Formula, Case, Theory, Remark, Result
InAs (F-43m) with Be on 1.56% of the In sites (2.8×10²⁰ cm⁻³), "periodic array of neutral dopants, at the undoped r2SCAN+rVV10 lattice, no spin-orbit coupling", TASK on r2SCAN geometries, not checked against measurements, height of the valence-band maximum (VBM) above the Fermi energy 0.116 eV; distance of the Fermi level below the bottom of the conduction band 0.786 eV
one Ne atom on free-standing graphene with a six-atom hole (one ring) whose 6 rim atoms each carry one H, -, r2SCAN+rVV10, r2SCAN+rVV10 missed its lab check on the few such cases measured, "permeation transition-state energy relative to the gas phase 0.72 eV; Ead at the equilibrium physisorption distance (negative means bound) -0.085 eV; diffusion barrier through the sheet, starting from the physisorption site 0.81 eV"
beta-silicon nitride, "B_Si–B_Si center, charge -1, spin 1/2, about Cs symmetry, nucleus: B with 4 N at 1.56 to 1.73 Å, part of the defect, 1.73 Å from the atom with the most spin", r2SCAN on HSE06 geometries, in a test radical the isotropic part was over 25% off the all-electron value, isotropic hyperfine parameter a for ¹¹B -19.1 MHz; axial part b of the boron-11 hyperfine tensor (where A∥ = a + 2b) 1.62 MHz
gaseous CuCl(vtms)⁻, "doublet, anion of: chloro(vinyltrimethylsilane)copper", ωB97X-D3(BJ), -, Cu–Cl interatomic distance 2.173 Å; distance from the Cu centre to the nearest ligand C atom 2.003 Å; longest Cu(center)–C(ligand) distance 2.129 Å; Cl-Cu-vtms angle 164 degrees